{"compound": "AmOCl (americium(III) oxychloride)", "space_group": "P4/nmm, No. 129", "method": "PBEsol+SOC", "remark": "doubtful", "mean density of states in a window of roughly ±0.4 eV centred on EF [states/eV per atom]": 1.037}
{"compound": "TiNi₄", "space_group": "I4/m, No. 87", "system": "(110) surface, slab thickness = 15.9 Å", "method": "r²SCAN+rVV10", "E_vac − EF [eV]": 4.50}
{"compound": "Ga₂S₂Te", "space_group": "I4₁md, No. 109", "method": "HSE", "volume per atom [Å³ per atom]": 26.1}
{"compound": "YScCSe", "space_group": "R3m, No. 160", "system": "(112̄0) surface, slab thickness = 8.9 Å", "method": "LDA", "ionization potential [eV]": 4.15}
{"compound": "RhPt2Al3", "space_group": "P4/mmm", "system": "(110) surface, 4.1 Å film", "method": "r²SCAN+SOC", "surface energy σ [J m⁻²]": 1.73}
{"compound": "Pt₇Ag₅", "space_group": "C2/m, No. 12", "system": "(001) surface, slab thickness = 13.7 Å", "method": "LDA", "calculated band gap [eV]": 0.00}
{"compound": "YbPdPb", "space_group": "P6̄2m, No. 189", "system": "Au_Pd center (next to 3 Pb and 6 Yb), 16.7% Au-doped", "method": "LDA", "remark": "doubtful", "mean density of states in a window of roughly ±0.4 eV centred on EF [states/eV per atom]": 0.472}
{"compound": "HfSiO4", "space_group": "I41/amd", "system": "V substituting for Hf, 12.5% V", "method": "HSE", "calculated maximum gap around the Fermi energy [eV]": 3.551, "calculated energy separation between the highest filled and lowest empty states [eV]": 3.551, "total magnetic moment per cell [μB]": 1, "highest spin magnetic moment among all atomic sites [μB]": 0.961, "measured": "undoped HfSiO4 (amorphous): band gap 6.0 eV"}
{"compound": "SrAu₂SiSe₄", "space_group": "I222, No. 23", "system": "(100) surface, slab thickness = 16.4 Å", "method": "SCAN+rVV10", "conduction band minimum below the vacuum level [eV]": 3.88}
{"compound": "Hf3SiC", "space_group": "Cmcm", "system": "(110) surface, 9.7 Å film", "method": "r²SCAN", "mean density of states in a window of roughly ±0.2 eV centred on EF [states/eV per atom]": 0.548}
{"compound": "Ba₃SrPd₄Te₄", "space_group": "C2, No. 5", "method": "optB88-vdW", "remark": "doubtful: it includes the strain energy of another functional's geometry", "heat of formation [eV per atom]": -1.25}
{"compound": "HfTa₂Nb₂C₅", "space_group": "R3̄m, No. 166", "method": "HSE12s", "mean density of states in a window of roughly ±0.4 eV centred on EF [states/eV per atom]": 0.241}
{"compound": "BaCa₂Mg₂Sn₂", "space_group": "R3̄m, No. 166", "system": "(101̄1) surface, slab thickness = 13.0 Å", "method": "MACE-MPA-0 (machine-learned potential)", "surface energy σ [J m⁻²]": 0.61}
{"compound": "Ru₇Co", "space_group": "P6̄m2, No. 187", "method": "MACE-MPA-0 (machine-learned potential)", "softest optical mode frequency at q = 0 (negative if unstable) [1/cm]": 66.58}
{"compound": "Ti₂VSi₃", "space_group": "Amm2, No. 38", "system": "(010) surface, slab thickness = 5.6 Å", "method": "HISS", "E_vac − EF [eV]": 4.58}
{"compound": "ScZrP₂", "space_group": "R3̄m, No. 166", "system": "Ti_Zr center, 1 out of 7", "method": "HSE", "mean density of states in a window of roughly ±0.4 eV centred on EF [states/eV per atom]": 0.316}